An O atom (neighbours Ga at 1.88 Å (which has 5 O), Zn at 1.93 Å (4 O), In at 2.13 Å (5 O); 1.88 Å from the defect) at an O vacancy (charge +2; the missing O was bonded to 2 In and 1 Zn; nearest metals Zn at 2.2 Å, In at 2.3 Å, In at 2.9 Å, Ga at 3.0 Å and In at 3.6 Å) in amorphous mixed oxide of indium, gallium and zinc in the atomic proportions 10:1:1 was studied in r2SCAN ΔSCF (remark: not checked against measurements; a learned potential made the glass; without the cell's charged background, about 0.2 eV higher per unit of positive charge), where its O 1s binding energy relative to the average for oxygen in the defect-free film equals 0.36 eV. An O atom (bonded to 2 Si at 1.61 to 1.65 Å with an angle of 153°; 3.5 Å from the defect's centre; 0.4 Å into the amorphous SiO2 from the interface) at a Si dangling bond (backed by three Si) (charge 0; spin moment 1 μB; 0.8 Å into the Si from the interface) in a stack of SiO2 film on the Si(001) substrate was studied in r2SCAN ΔSCF on HSE06 geometries (remark: atoms' shifts narrowly missed their lab check; one small model of the interface; the mean of any spin-split line), where its O 1s binding energy shift relative to the average inside the defect-free amorphous SiO2 equals -1.03 eV. Within PBEsol ΔSCF on HSE06 geometries, an O atom (bonded to 3 Zr at 1.97 to 2.17 Å; 3.3 Å from the defect's centre; 1.5 Å into the amorphous ZrO2 from the interface) at an O vacancy (charge 0; 2.8 Å into the amorphous ZrO2 from the interface) in a stack of ZrO2 on SiO2 (both amorphous) (remark: atoms' shifts narrowly missed their lab check; one small model of the interface; includes a wider rearrangement of the stack; atoms move off their sites) is found to have an O 1s core-level shift relative to the same atom in the defect-free structure of 0.47 eV, an O 1s initial-state shift referenced to the same atom without the defect of 0.45 eV and a final-state (screening) contribution to the O 1s binding energy shift relative to the same atom in the defect-free structure of 0.02 eV. N on O's site next to interstitial H in rhombohedral LaAlO3 in R-3c (charge 0, atom: O with 2 Al at 1.91 Å and 4 La at 2.44 to 2.82 Å, 4.7 Å from the defect) was studied in r2SCAN ΔSCF (remark: such values missed their lab check), where its O 1s core-level binding energy shift from the defect-free crystal equals 0.08 eV, its O 1s initial-state CLS vs. defect-free bulk equals 0.09 eV and its core-hole screening component of the oxygen 1s XPS chemical shift vs. the defect-free crystal equals -0.01 eV. An O atom (neighbours Zn at 1.95 Å (which has 4 O), Zn at 1.95 Å (4 O), Zn at 1.99 Å (3 O), Zn at 2.06 Å (4 O); 2.98 Å from the defect) at an O vacancy (charge 0; the missing O was bonded to 1 Ga and 2 Zn; nearest metals Zn at 1.3 Å, Ga at 1.6 Å, Zn at 1.7 Å, Zn at 3.4 Å and Ga at 3.5 Å) in amorphous ternary oxide containing gallium and zinc in a mole ratio of 1 to 2 was studied in r2SCAN ΔSCF (remark: not checked against measurements; a learned potential made the glass), where its O 1s binding energy relative to the average for oxygen in the defect-free film equals -0.87 eV. Within r2SCAN ΔSCF, an O atom (neighbours Ga at 1.82 Å (which has 4 O), Zn at 1.91 Å (3 O), Zn at 2.04 Å (5 O); 3.03 Å from the defect) at an O vacancy holding one H (charge -1; as H on metal; the missing O was bonded to 3 In and 1 Zn; nearest metals Zn at 2.1 Å, In at 2.3 Å, In at 2.5 Å, In at 2.5 Å and In at 2.8 Å) in low-density a-InGaZnO4 model with ρ = 5.53 g·cm⁻³ (remark: not checked against measurements; a learned potential made the glass; it may ionize in a larger cell; metals trap two of the electrons, and in HSE06 such forms are almost never as stable as charge +1; without the cell's charged background, about 0.2 eV higher per unit of positive charge) is found to have an O 1s binding energy relative to the average for oxygen in the defect-free film of -0.65 eV. An O atom (neighbours In at 2.10 Å (which has 4 O), In at 2.11 Å (5 O), In at 2.17 Å (5 O); 1.89 Å from the defect) at an O vacancy (charge +2; the missing O was bonded to 2 In and 1 Zn; nearest metals In at 2.4 Å, Zn at 2.6 Å, In at 2.8 Å, In at 3.0 Å and In at 3.1 Å) in amorphous In-Zn oxide (In:Zn = 2:1) was studied in HSE06 ΔSCF on r2SCAN geometries (remark: not checked against measurements; a learned potential made the glass; without the cell's charged background, about 0.2 eV higher per unit of positive charge), where its O 1s binding energy relative to the average for oxygen in the defect-free film equals 0.46 eV. An O atom (bonded to 2 Hf at 1.97 to 1.98 Å with an angle of 102°; 0.0 Å from the defect's centre; 1.2 Å into the amorphous HfO2 from the interface) at an O dangling bond (backed by two Hf) (charge -1; 1.2 Å into the amorphous HfO2 from the interface) in a stack of amorphous HfO2 on monolayer MoS2 was studied in HSE06 ΔSCF on HSE06+D3(BJ) geometries (remark: atoms' shifts narrowly missed their lab check; one small model of the interface), where its O 1s binding energy shift relative to the average inside the defect-free amorphous HfO2 equals -1.62 eV.